Calculations on lithium iron silicate (Li₂FeSiO₄) (space group Pmn2₁, #31) with r2SCAN+U yield an elastic constant (C44) of 36.4 GPa, an elastic constant (C55) of 49.6 GPa and an elastic constant (C66) of 48.3 GPa.

Calculations on IrCaF₆ (space group R3̄, #148) with DFT-r2SCAN yield an elastic constant (C15) of -5.1 GPa.

Calculations on ZnAu₄Mg₂Y (space group R3̄m, #166) with DFT-r2SCAN yield an elastic constant (C11) of 154 GPa, an elastic constant (C12) of 62.6 GPa, an elastic constant (C13) of 76.0 GPa, an elastic constant (C33) of 104 GPa, an elastic constant (C44) of 18.6 GPa and an elastic constant (C14) of -13.0 GPa.

Calculations on Bi₂Ba₃O (space group Cmcm, #63) with r2SCAN+rVV10 yield an elastic constant (C44) of 20.2 GPa, an elastic constant (C55) of 12.7 GPa and an elastic constant (C66) of 26.9 GPa.

Calculations on IrFeAs₄ (space group P2/m, #10) with DFT-r2SCAN yield an elastic constant (C46) of -8.4 GPa.

Calculations on BaTi2(P2O7)2 (space group C2/c) with r2SCAN+U yield an elastic constant (C44) of 24.9 GPa, an elastic constant (C55) of 62.7 GPa, an elastic constant (C66) of 44.3 GPa, an elastic constant (C15) of -0.5 GPa, an elastic constant (C25) of 7.9 GPa and an elastic constant (C35) of 9.4 GPa.

With DFT-r2SCAN, we obtain for Na2CuF4 (space group P21/c) an elastic constant (C44) of 32.6 GPa, an elastic constant (C55) of 23.7 GPa, an elastic constant (C66) of 30.0 GPa, an elastic constant (C15) of 10.2 GPa, an elastic constant (C25) of 1.3 GPa and an elastic constant (C35) of 10.7 GPa.

Calculations on FeRh9Pt2 (space group P4/mmm) with DFT-r2SCAN yield an elastic constant (C11) of 396 GPa, an elastic constant (C12) of 209 GPa, an elastic constant (C13) of 199 GPa, an elastic constant (C33) of 392 GPa, an elastic constant (C44) of 164 GPa and an elastic constant (C66) of 173 GPa.